Simulation summary

crystal & space group & system & functional & calculated band gap [eV] \\
\hline
HfSSe & P3m1, trigonal & +1% biaxial strain in the (0001) plane, other dimensions held & GW (G0W0 from LDA) & 1.3 \\